Calculated properties

When a Zn atom (bonded to 4 O; 3.29 Å from the defect) at an O vacancy (charge +2; the missing O was bonded to 4 Zn; nearest metals Zn at 1.7 Å, Zn at 2.4 Å, Zn at 2.7 Å, Zn at 2.9 Å and In at 3.1 Å) in amorphous In-Zn mixed oxide with a molar In-to-Zn ratio of 1:5 is calculated with HSE06 on r²SCAN geometries (remark: such values missed their lab check; a learned potential made the glass; includes a lasting rearrangement of the glass), the ⁶⁷Zn NMR quadrupolar coupling parameter C_Q is 20.9 MHz.
We ran HSE06 on r²SCAN geometries on a Ga atom (bonded to 5 O; 3.32 Å from the defect) at an O vacancy holding one H (charge -1; as H on metal; the missing O was bonded to 2 In and 1 Ga; nearest metals Ga at 1.7 Å, In at 1.8 Å, In at 2.2 Å, Ga at 3.1 Å and Ga at 3.4 Å) in amorphous phase of In-Ga-Zn-O with 3:2:1 cation stoichiometry (remark: such values missed their lab check; a learned potential made the glass; it may ionize in a larger cell; metals trap two of the electrons, and in HSE06 such forms are almost never as stable as charge +1) and found that its ⁷¹Ga QCC (C_Q) is 16.5 MHz.
We ran r2SCAN on a free-standing 0.99 nm thick (110) film of CuAl2 in I4/mcm (9 atomic layers, both faces Al-terminated and cut 1.35 Å above the next Al layer, with 4.9 Cl atoms/nm² adsorbed in an ordered layer on the top face, 300 K, current along [001]) (remark: not checked against measurements) and found that its ballistic conductance per unit width at E − E_F = -0.2 eV is 7.25 G₀/nm, its ballistic conductance per unit width at E − E_F = -0.1 eV is 7.23 G₀/nm, its ballistic conductance per unit width at E − E_F = +0.1 eV is 6.09 G₀/nm and its ballistic conductance per unit width at E − E_F = +0.2 eV is 5.64 G₀/nm.
When gaseous YCl3(OMe2) (name: trichloro(dimethyl ether)yttrium) is calculated with G0W0@ωB97X-D3(BJ)//ωB97X-D3(BJ) (remark: not checked against measurements), the binding energy of occupied level 7, counted from the highest, with levels of like energy grouped is 15.4 eV, the binding energy of occupied level 8, counted from the highest, with levels of like energy grouped is 15.9 eV, the binding energy of occupied level 9, counted from the highest, with levels of like energy grouped is 18.1 eV, the binding energy of occupied level 10, counted from the highest, with levels of like energy grouped is 18.3 eV, the binding energy of occupied level 11, counted from the highest, with levels of like energy grouped is 23.1 eV and the binding energy of occupied level 12, counted from the highest, with levels of like energy grouped is 23.5 eV.
When the (Ge_Ga + Li_Ga) complex in alpha-GaN (total magnetic moment 2 μB for q = +1 and 1 μB for q = 0) is calculated with HISS + one-dimensional multiphonon theory with HSE06 coupling (remark: such values missed their lab check badly, and real capture can be far faster), the direct NMP hole capture cross section, 300 K, charge state 0 is 2.6e-15 cm².
When the oxidation of the Si–Si bond in the silicon cluster model Si(SiH3)2F-SiH3 by ClO⁻ in aqueous solution (3 more waters included explicitly, 1 mol dm⁻³ etchant, oxidation proceeds stepwise) is calculated with LC-ωPBE-D3(BJ)/SMD//B3LYP-D4 (remark: this method missed its lab check; the change with temperature is unreliable; rough, as its top isn't a saddle; only the oxidant's O transfer was searched, and its Cl transfer may be much faster), the log₁₀(k_TST/s⁻¹) per bond (80 °C, [etchant] = 1 M) is 2.7.
We ran r2SCAN on the recoil ejection of O from the surface of Si0.5Ge0.5(100)-(2×1):H, one H per dimer atom, with an added O areal density of 6.5 nm⁻² (outward normal impulse on the oxygen atom, bound to the surface via 2 silicon neighbors and recessed 1.21 Å from the highest atom, 1.22 nm² simulation cell at 0 K) and found that its mean oxygen-silicon bond length to the surface before the kick is 1.62 angstrom and its Bader partial charge on the recoil oxygen atom before it is kicked is -1.62 e.
We ran r²SCAN on r²SCAN+rVV10 geometries on the adsorbed product of the step H2 → H* + H* (H2 dissociates at a bond to H) on pristine Pt(111) (θ = 0.94 nm⁻²) (remark: the program warned about the relaxation's electronic state; the product may have lower forms) and found that its electron work function (EWF) with adsorbate is 5.73 eV.
We ran r²SCAN on HSE06 geometries on the (Y_Al + Y_Al) complex in sapphire (Al2O3) (charge +1, spin 1/2, about C1 symmetry, nucleus: Al with 6 O at 1.82 to 2.01 Å, 2.01 Å from the atom with the most spin) and found that its ²⁷Al quadrupolar coupling constant is 6.00 MHz and its Voronoi spin population of the atom is 0.001 electrons.
We ran harmonic transition-state theory on rev-vdW-DF2 on O3* dissociation to O2* + O* on PF3/Ru(0001) with 2.9 PF3 species/nm² (supercell area of 1.02 nm²) (remark: this method missed its lab check on clean surfaces' barriers; no saddle was found on the path) and found that its common logarithm of the reaction probability per surface collision from the gas phase at 300 °C, layer blocking not included is -0.6.
When interstitial O near the interface of HfO2/SiO2 on Si(110) (1.1 Å into the amorphous SiO2 from interface 1, the upper (110) face of Si against SiO2, bonded to 2 Si at charge 0, bonded to 2 Si at charge -2, Fermi level at the VBM of Si, against O2 molecules) is calculated with HSE06 (remark: one site in one model; its rebonding leaves an atom further out short of a bond; not checked against measurements), the E_form(q = -1) is 0.74 eV and the E_form(q = -2) is 1.24 eV.
When In+Y co-substituted AlN in the zinc blende structure (cation site fractions: In 12.5%, Y 12.5%) (zero external stress, random alloy modelled by one Al36In6Y6N48 SQS) is calculated with r²SCAN+rVV10, the effective coordination number around Al is 4.0, the average bond length l_av of Al is 1.910 angstrom, the effective coordination number around Y is 4.0, the average bond length l_av of Y is 2.203 angstrom, the effective coordination number around In is 4.0 and the average bond length l_av of In is 2.135 angstrom.
When SnSSe(Se-Sn-S)/SnS2 in AbC CbA stacking, SnSSe on top and its atoms listed from the bottom (atomic planes listed from the bottom, A/B/C for anions, layers strained to share one in-plane unit cell) is calculated with r²SCAN+rVV10 (remark: not checked against measurements), the relative energy ΔE (reference: AbC AcB stacking) is 75.31 meV per unit cell, the d_int (distance between the layers' facing atomic planes) is 3.846 angstrom and the electrostatic potential offset between vacuum plateaus (top minus bottom) is -324.0 mV.
We ran HSE06 on r²SCAN geometries on an O atom (neighbours In at 2.11 Å (which has 6 O), In at 2.11 Å (5 O), In at 2.15 Å (6 O); 2.52 Å from the defect) at an O vacancy holding one H (charge -1; as H on metal; the missing O was bonded to 2 In and 2 Zn; nearest metals Zn at 1.8 Å, Zn at 2.0 Å, In at 2.1 Å, In at 2.6 Å and Zn at 3.8 Å) in amorphous InGaZnO4 (remark: such values missed their lab check; a learned potential made the glass; it may ionize in a larger cell; metals trap two of the electrons, and in HSE06 such forms are almost never as stable as charge +1) and found that its ¹⁷O QCC (C_Q) is 5.71 MHz and its η (EFG) is 0.16.
When solid Sr(C14H23)2(thf) (C14H23 has SMILES CC(C)c1cc(C(C)C)c(C(C)C)[cH-]1) (molecular crystal, space group C2/c, 2 formula units per primitive cell) is calculated with PBE0-D4//rev-vdW-DF2 (remark: the same calculation in rev-vdW-DF2 missed its lab check on differences between like compounds), the enthalpy of sublimation at 298 K is 145.9 kJ mol⁻¹.
We ran r²SCAN on HSE06 geometries on the (N_As + Sn_Ga) complex in ZB GaAs (charge 0, spin 1/2, about C3v symmetry, nucleus: Ga with 1 N at 2.03 Å and 3 As at 2.47 to 2.52 Å, 2.03 Å from the atom with the most spin, mean of 3 alike) (remark: a mean over unlike nuclei or directions; the isotropic part lacks core polarization; in a test radical the isotropic part was over 25% off the all-electron value) and found that its A_iso(⁶⁹Ga) is 42.1 MHz and its Ga-69 dipolar hyperfine constant A_dip (A∥ = A_iso + 2A_dip) is 3.34 MHz.